DFT results

Crystal	Symmetry	System	Method	Remark	Result
amorphous In-Ga-Zn oxide (In:Ga:Zn = 1:1:2)	-	O atom (bonded to 1 In, 1 Ga and 2 Zn; 2.65 Å from the defect) at an O vacancy holding one H (charge -1; as H on metal; the missing O was bonded to 1 In, 1 Ga and 2 Zn; nearest metals In at 1.7 Å, In at 2.1 Å, Zn at 2.2 Å, Ga at 2.7 Å and Zn at 3.2 Å)	HSE06 on r2SCAN geometries	such values missed their lab check; a learned potential made the glass; metals trap two of the electrons, and in HSE06 such forms are almost never as stable as charge +1; includes a lasting rearrangement of the glass	electric quadrupole coupling constant C_Q of the O-17 nucleus 3.36 MHz
the gas-phase reaction HfCp2Cl2 + NH3 → HfCpCl2(NH2) + CpH	-	-	ωB97M-V//PBE0-D3(BJ)	not checked against measurements; the barrier from the reactants' complex may be much higher	H_TS − ΣH(separated reactants) at 298 K, one step 131.1 kJ mol⁻¹; apparent Gibbs free energy barrier of the single step at 298 K and 1 bar, relative to infinitely separated reactants 174 kJ mol⁻¹; apparent Gibbs free energy barrier of the single step at 500 K and 1 bar, relative to infinitely separated reactants 205 kJ mol⁻¹; apparent Gibbs free energy barrier of the single step at 700 K and 1 bar, relative to infinitely separated reactants 235 kJ mol⁻¹
gas-phase ion-pair dissociation e⁻ + SiHFBrI → SiHFBr⁺ + I⁻ + e⁻	-	-	CCSD(T)//ωB97X-D3(BJ)	not checked against measurements	0 K thermochemical threshold energy 8.13 eV
loss of one H atom from adsorbed NH3 to the Rh(111) surface, leaving NH2* and H*, at a nitrogen precoverage of 6.0 atoms per nm²	-	surface cell area 1.01 nm²	harmonic transition-state theory on RPBE//rev-vdW-DF2	the layer rearranges into a lower form than its reference; the layer has a lower arrangement that the search missed	common logarithm of the rate constant of the back reaction in s⁻¹ per site, at 300 °C and unit coverages 5.5
(110) twin grain boundary in MnP-type NiSi decorated with interstitial B atoms	-	solute coverage 1.47 atoms/nm²	GGA-PBEsol	not checked against measurements	segregation energy relative to the equivalent site in bulk NiSi (negative if bound), most stable site -0.37 eV
tetragonal (P42/nmc) HfO2 with Ti on 12.5% of the cation sites	-	stress-free, one quasi-random Hf28Ti4O64 cell	r2SCAN+rVV10	not checked against measurements; the tetragonal cell is distorted, and is tetragonal only on average	shortest edge length of the pseudo-cubic unit cell 5.019 Å; second-longest pseudocubic lattice parameter 5.041 Å; longest pseudocubic lattice constant 5.207 Å
CoCl2 adsorbed on the Co/Si-terminated CoSi(100) surface	-	-	rev-vdW-DF2	this method missed its lab check	adsorption energy E_ads (negative = bound) -3.98 eV; energy of formation from Co(s), HCl(g) and H2(g) -2.48 eV
α-cristobalite SiO2(101) with 4.9 single silanols per nm²	-	ordered monolayer of the silanetriol C6H3F5O3Si (O-H* + R-Si(OH)3 → O-Si(OH)2R* + H2O, R = pentafluorophenyl), 2.45 molecules per nm², 1 per cell	r2SCAN+rVV10 on rev-vdW-DF2 geometries	not checked against measurements; the silanes aren't cross-linked	reaction energy per molecule relative to the uncoated surface and gas-phase molecules (negative = favorable) -1.15 eV
LaNiSn2	Cmcm	r2SCAN-optimized geometry with lattice parameters a < c < b	r2SCAN + Boltzmann transport with a constant mean free path	this method missed its lab check	effective carrier density derived from the magnitude of the averaged Hall coefficient at 295 K 1.90 ×10²² cm⁻³; μ_H(295 K) per nm of mean free path 1.82 cm² V⁻¹ s⁻¹
rhombohedral LaAlO3	-	substitutional Cu impurity at the Al site (CuAl), energetically preferred configuration in each charge state	HSE06 hybrid DFT	not checked against measurements	acceptor ionization energy (0/−1) 1.96 eV
aqueous conversion of [CrCl2(H2O)3] (square pyramidal, quintet) to [CrCl2(H2O)2] (square planar, quintet)	-	stoichiometry completed with H₂O(l)	PBE0-D3(BJ)/SMD//B3LYP-D4 with no outer waters	not checked against measurements	standard Gibbs energy change (ΔG°, 25 °C) -0.3 kJ mol⁻¹
*CH3Cl → *CH3 + *Cl on the Co/Si-terminated CoSi2(110) facet	-	-	rev-vdW-DF2	-	C-Cl bond length in the transition state (breaking bond) 2.48 Å; magnitude of the imaginary vibrational wavenumber at the saddle point, slab kept rigid 283 cm⁻¹; net QTAIM charge on the adsorbate in the transition state -0.42 e; zero-point energy correction to the forward activation energy -0.11 eV